{"formula": "SmPd2Ga", "sg": "Pnma", "xc": "r²SCAN", "elastic stiffness constant C44 [GPa]": 34.9, "elastic stiffness constant C55 [GPa]": 47.2, "elastic stiffness constant C66 [GPa]": 39.2}
{"formula": "MnSbS2", "sg": "R-3m", "xc": "r²SCAN", "real relative permittivity (n² − k²) at 633 nm": -2.2, "optical dielectric constant (imaginary part, 633 nm)": 11}
{"formula": "InCrSnF6", "sg": "P3m1", "xc": "r2SCAN+U+rVV10", "magnetization [T]": 0.25}
{"formula": "Na3PdGa3O8", "sg": "R-3m", "xc": "r2SCAN shifted to the HSE06 gap", "refractive index at 589 nm (E ⊥ c)": 2.10, "RI at 589 nm (along c)": 1.89}